Calculated properties

[r²SCAN+rVV10] VTe₂ [P3̄m1, #164], Pt on the vanadium site, 1-in-9 replacement: density of states within about 0.4 eV of the Fermi energy = 0.589 states/eV per atom, spin polarization near EF = 51.03 %, net spin magnetization integrated over the cell = 11.79 μB, maximum site-projected spin moment = 1.776 μB
[HSE06] Mg₆IrPd₂ [P3̄m1, #164], neutral Mg vacancy (next to 3 Ir, 7 Mg and 4 Pd), supercell of 36 atoms: density of states within about 0.4 eV of the Fermi energy = 0.303 states/eV per atom
[vdW-DF3-opt1] omega-WB₂, Al on the B site (site 2 of 3), 1-in-32 replacement: density of states within about 0.4 eV of the Fermi energy = 0.284 states/eV per atom
[HSE12s] MgNiSi [I4/mmm], Ge substituting for Si, 1 in 10: density of states within about 0.4 eV of the Fermi energy = 0.305 states/eV per atom
[MS-B86bl] Ca₂Rh₂In₇Sn [Cm, #8], two solute atoms far from each other: density of states within about 0.4 eV of the Fermi energy = 0.270 states/eV per atom
[GFN1-xTB (tight binding)] Chevrel-phase Mo₆BiSe₈, W on the Mo site, 1-in-12 replacement: density of states within about 0.4 eV of the Fermi energy = 0.828 states/eV per atom
[r2SCAN] MgInAl [I4mm, #107], neutral In vacancy, supercell of 27 atoms: density of states within about 0.4 eV of the Fermi energy = 0.421 states/eV per atom
[HSE06] U₂N₂Te [I4/mmm, #139], C on the N site, 1-in-10 replacement: density of states within about 0.4 eV of the Fermi energy = 0.128 states/eV per atom, spin polarization near EF = 99.99 %, net spin magnetization integrated over the cell = 19 μB, maximum site-projected spin moment = 1.509 μB